Computed values

Compound  Symmetry  System  Theory  Remark  Result
InAl8  I4/mmm  (100)-oriented surface, 4.4 Å film  DFT (LDA)  -  calculated band gap 0.0 eV
UNI  P4/nmm  sheet, 1 layer  rVV10  doubtful  work function 4.5 eV
Sr5InGe2  Fmmm  neutral vacant Sr site (14-fold site), 32-atom cell  HSEsol  -  density of states within about 0.4 eV of the Fermi level 0.698 states/eV per atom
LaCoRhPt3  Imma  -  DFT (PBEsol)  not the ground state  density of states within about 0.4 eV of the Fermi level 1.040 states/eV per atom; spin polarisation near the Fermi level -23.99 %; shear modulus (Hill average) 76.05 GPa; Young's modulus (Hill average) 200.3 GPa; largest spin moment on one atom 1.248 μB; energy of mixing from LaRh2Pt3 and LaCo2Pt3 in the Cmmm structure 16.10 meV/atom